Calculated properties

Q: What does PBEsol give for TiTaRu2 in P4/mmm, #123 (under uniaxial strain of +1% in the [001] direction, other dimensions fixed)?
A: The mean nearest-neighbour distance is 2.668 angstrom, the shortest Ti–X distance (X in the first shell) is 2.650 angstrom and the distance from titanium to the furthest atom in its first coordination sphere is 2.650 angstrom.

Q: What does PBEsol give for Hf2ZrV2Se10 in R3m, #160?
A: The ρ is 7.034 g/cm^3, the mean nearest-neighbour distance is 2.691 angstrom, the cell parameter a is 4.336 angstrom, the lattice constant c is 58.28 angstrom and the Se-site bond distance averaged over the first neighbor shell is 2.971 angstrom.